* Mn2FeRh4Sb [I4/mmm], (312) surface: DFT (r2SCAN) specific surface energy 1.79 J/m2
* Be₂ZnS₃(112̄0) surface [P3₁]: DFT (r2SCAN) specific surface energy 0.58 J/m2
* Pt₂Co₆Si(021) surface [Cmcm]: DFT (r2SCAN) specific surface energy 2.04 J/m2
* Mg₇CaO₈(311) surface [Fm3̄m]: DFT (r2SCAN) specific surface energy 1.90 J/m2
* NaLa2SbO6 [P21/c], (010) surface: r2SCAN+U specific surface energy 1.14 J/m2
* Al₃Co₂Te₈(0001) surface [P3̄m1], without spin polarization: r2SCAN+rVV10 specific surface energy 0.14 J/m2
* YSb₃Se₆(101̄) surface [P2₁/m]: r2SCAN+rVV10 specific surface energy 0.26 J/m2
* Ir3B [P63/mmc], (10-12) surface: DFT (r2SCAN) specific surface energy 2.31 J/m2
* Pd₅Fe₃(221) surface [Cmmm]: DFT (r2SCAN) specific surface energy 1.63 J/m2
* Bi₃Sn₃W₂₃(001) surface [P4mm]: r2SCAN+rVV10 specific surface energy 0.29 J/m2
* In₂PtPdBa(101) surface [P4/nmm]: DFT (r2SCAN) specific surface energy 0.84 J/m2
* CuLa₃SiTe₇(101̄0) surface [P6₃]: DFT (r2SCAN) specific surface energy 0.46 J/m2